Simulation summary

[r2SCAN meta-GGA] low-density amorphous structure of InGaZnO₄ at 4.75 grams per cubic centimetre, Ga atom (neighbours O at 1.84, 1.84, 1.85 and 1.85 Å; nearest metal Ga at 2.88 Å; 5.58 Å from the defect) at an O vacancy (charge +1; the missing O was bonded to 1 In, 1 Ga and 2 Zn; nearest metals Zn at 2.1 Å, Ga at 2.2 Å, In at 2.4 Å, Zn at 2.9 Å and Zn at 2.9 Å) (remark: not checked against measurements; a learned potential made the glass; this method's Ga and In couplings were 30 to 70% too small in two measured radicals; the isotropic part lacks core polarization; this form is never the stable one in HSE06): ⁶⁹Ga isotropic hyperfine coupling constant = 78.4 MHz, ⁶⁹Ga principal hyperfine coupling (smallest in magnitude) = 75.3 MHz, intermediate-magnitude principal value of the ⁶⁹Ga hyperfine tensor = 75.4 MHz, largest-magnitude principal value of the ⁶⁹Ga hyperfine tensor = 84.5 MHz
[r2SCAN meta-GGA] a-Ga-Zn-O (cation ratio Ga:Zn = 5:1), Ga atom (neighbours O at 1.86, 1.92, 1.92 and 1.94 Å; nearest metal Ga at 2.83 Å; 2.12 Å from the defect) at an O vacancy (charge +1; the missing O was bonded to 3 Ga and 1 Zn; nearest metals Ga at 1.7 Å, Ga at 2.1 Å, Ga at 2.1 Å, Zn at 2.7 Å and Ga at 3.5 Å) (remark: not checked against measurements; a learned potential made the glass; this method's Ga and In couplings were 30 to 70% too small in two measured radicals; the isotropic part lacks core polarization; this form is never the stable one in HSE06): ⁶⁹Ga isotropic hyperfine coupling constant = 209 MHz, ⁶⁹Ga principal hyperfine coupling (smallest in magnitude) = 178 MHz, intermediate-magnitude principal value of the ⁶⁹Ga hyperfine tensor = 183 MHz, largest-magnitude principal value of the ⁶⁹Ga hyperfine tensor = 265 MHz
[r2SCAN meta-GGA] Ga₂O₃ in the amorphous phase, Ga atom (neighbours O at 1.83, 1.85, 1.86 and 1.87 Å; nearest metal Ga at 3.09 Å; 4.55 Å from the defect) at an O vacancy (charge +1; the missing O was bonded to 3 Ga; nearest metals Ga at 1.6 Å, Ga at 1.9 Å, Ga at 2.3 Å, Ga at 3.0 Å and Ga at 3.7 Å) (remark: not checked against measurements; a learned potential made the glass; this method's Ga and In couplings were 30 to 70% too small in two measured radicals; the isotropic part lacks core polarization; this form is never the stable one in HSE06): ⁶⁹Ga isotropic hyperfine coupling constant = 49.1 MHz, ⁶⁹Ga principal hyperfine coupling (smallest in magnitude) = 46.4 MHz, intermediate-magnitude principal value of the ⁶⁹Ga hyperfine tensor = 46.7 MHz, largest-magnitude principal value of the ⁶⁹Ga hyperfine tensor = 54.3 MHz
[LAK on r2SCAN geometries] amorphous Ga-Zn oxide (Ga:Zn = 1:1), Ga atom (neighbours O at 1.85, 1.85, 1.86 and 1.88 Å; nearest metal Zn at 3.01 Å; 3.12 Å from the defect) at interstitial H (charge 0; as H on metal; nearest metals Zn at 1.7 Å, Zn at 1.9 Å, Ga at 3.1 Å, Zn at 3.4 Å and Ga at 3.6 Å) (remark: a learned potential made the glass; the structure isn't a minimum in HSE06; the isotropic part lacks core polarization; this form is never the stable one in HSE06): ⁶⁹Ga isotropic hyperfine coupling constant = -53.2 MHz, ⁶⁹Ga principal hyperfine coupling (smallest in magnitude) = -51.8 MHz, intermediate-magnitude principal value of the ⁶⁹Ga hyperfine tensor = -53.4 MHz, largest-magnitude principal value of the ⁶⁹Ga hyperfine tensor = -54.2 MHz